DFT results

## surface reaction SiI3OH_ads → SiI3_ads + OH_ads on tetragonal WSi2(112), Si termination
rev-vdW-DF2 results
remark: this method missed its lab check; a lower path, on which other bonds change too, may exist; only an estimate, as no saddle converged; further bonds break past the saddle
transition-state energy relative to the adsorbed reactant: 0.31 eV
E_a,app (from the gas-phase reactant): -0.51 eV

## aqueous cleavage of the Si-O bond of Si(CH2NH2)(OH)2-OSiH3 (a cluster model of a low-k film or a silane's monolayer) by OH⁻, plus 3 explicit H2O, etchant conc. 1 M, proceeding associatively
PBE0-D3(BJ)/SMD//B3LYP-D4 results
remark: this method missed its lab check
Gibbs free energy of activation ΔG‡ at 25 °C for the greatest climb from the reactants or any previously reached minimum: 64.4 kJ/mol
base-10 logarithm of the per-bond Eyring rate in s⁻¹ at 25 °C and an etchant concentration of 1 mol L⁻¹: 1.5